Computed values

1. orthorhombic SrGe4Se4S in Immm: PBEsol energy of formation -0.57 eV per atom
2. C28H30O2S2 in P-1, at 4 GPa: r2SCAN+D3(BJ) (remark: doubtful: the cell isn't fully relaxed) hole mass (harmonic mean over directions) 1.446 m_e
3. SrSiF6 in R-3: PET-MAD-S 1.6 (machine-learned potential) volume 13.7 Å³ per atom
4. FeCo2Al3 in I4/mmm: PBEsol elastic constant C44 152.4 GPa, Poisson's ratio (Hill average) 0.227, longitudinal speed of sound in a polycrystal 7.682 km/s, transverse speed of sound in a polycrystal 4.568 km/s, elastic Debye temperature 671.1 K